Simulation summary

Sc2O2Se (#62) | r2SCAN | volume 15.5 Å³/atom
GaPd2Mg (#123) | r2SCAN | volume 15.1 Å³/atom